DFT results

GGA-PBEsol run on KN3 (space group R-3m) finished: Debye temperature Θ_D from the average sound velocity = 200.2 K
HSE run on orthorhombic Zr2PdSi2 (space group Immm) finished: Debye temperature Θ_D from the average sound velocity = 498.6 K
PET-MAD-S 1.6 (machine-learned potential) run on InGa2Al2N5 (space group Imm2) finished: Debye temperature Θ_D from the average sound velocity = 637.0 K
GGA-PBEsol run on MgTiNiCu (space group F-43m) finished: Debye temperature Θ_D from the average sound velocity = 417.4 K
GGA-PBEsol run on monoclinic Ni2Pt2Al (space group C2/m) finished: Debye temperature Θ_D from the average sound velocity = 326.6 K
r²SCAN run on tetragonal TaRhIr2 (space group P4/mmm) finished: Debye temperature Θ_D from the average sound velocity = 442.1 K
PET-MAD-S 1.6 (machine-learned potential) run on hexagonal LaTeF (space group P-6m2) finished: Debye temperature Θ_D from the average sound velocity = 275.1 K
GGA-PBEsol run on triclinic Mn3V2O8 (space group P-1) finished: Debye temperature Θ_D from the average sound velocity = 349.7 K
GGA-PBEsol run on LiYSSe (space group R3m) finished: Debye temperature Θ_D from the average sound velocity = 321.3 K
HSE run on orthorhombic Ba2Pt3Ga (space group Pmm2) finished: Debye temperature Θ_D from the average sound velocity = 175.5 K
GGA-PBEsol run on Sc3Se2S2 (space group C2/m) finished: Debye temperature Θ_D from the average sound velocity = 404.2 K
GGA-PBEsol run on triclinic ZnScGaS3Te (space group P1) finished: Debye temperature Θ_D from the average sound velocity = 183.0 K
DFT-LDA run on tetragonal ordered PdS0.5Se0.5 (space group P-4m2) finished: Debye temperature Θ_D from the average sound velocity = 195.7 K
GGA-PBEsol run on tetragonal Rh2PtGa (space group P4/mmm) finished: Debye temperature Θ_D from the average sound velocity = 346.8 K
GGA-PBEsol run on Ag3P (space group Pmmn) finished: Debye temperature Θ_D from the average sound velocity = 181.2 K
GGA-PBEsol run on tetragonal Ni2CuIn (space group P4/mmm) finished: Debye temperature Θ_D from the average sound velocity = 387.9 K
GGA-PBEsol run on Nb8AlGaGe2 (space group P422) finished: Debye temperature Θ_D from the average sound velocity = 450.2 K
GGA-PBEsol run on Pb6CdS7 (space group I4/mmm) finished: Debye temperature Θ_D from the average sound velocity = 218.4 K
r²SCAN run on orthorhombic MgZr3 (space group Cmcm) finished: Debye temperature Θ_D from the average sound velocity = 258.8 K
HSE run on Hf4CN3 (space group Pmmm) finished: Debye temperature Θ_D from the average sound velocity = 547.7 K
HISS run on rhombohedral SrLa2HfO6 (space group R3) finished: Debye temperature Θ_D from the average sound velocity = 376.1 K
GGA-PBEsol run on tetragonal Rb2CdGeS4 (space group I-4) finished: Debye temperature Θ_D from the average sound velocity = 161.1 K
HISS run on tetragonal Nb2RuAg (space group P4/mmm) finished: Debye temperature Θ_D from the average sound velocity = 364.5 K
CAM-B3LYP run on monoclinic AgZnSO4F (space group C2/c) finished: Debye temperature Θ_D from the average sound velocity = 309.5 K
r²SCAN run on cubic Ra2LaPO6 (space group Fm-3m) finished: Debye temperature Θ_D from the average sound velocity = 405.0 K
GGA-PBEsol run on tetragonal ordered Cs1.5Rb0.5S (space group P-4m2) finished: Debye temperature Θ_D from the average sound velocity = 129.0 K
BEEF-vdW run on tetragonal HfPtPdAu (space group I-4m2) finished: Debye temperature Θ_D from the average sound velocity = 269.5 K
r²SCAN run on KNaLi2Be4Sb2P2 (space group Cm) finished: Debye temperature Θ_D from the average sound velocity = 379.2 K
GGA-PBEsol run on tetragonal RbMg4Bi3 (space group P4/mmm) finished: Debye temperature Θ_D from the average sound velocity = 148.2 K
GGA-PBEsol run on Ca2PdNiZn (space group Imm2) finished: Debye temperature Θ_D from the average sound velocity = 297.0 K
GGA-PBEsol run on monoclinic Cd6S3Se2Te (space group C2/m) finished: Debye temperature Θ_D from the average sound velocity = 257.7 K
GGA-PBEsol run on monoclinic KAuP2 (space group Cm) finished: Debye temperature Θ_D from the average sound velocity = 187.6 K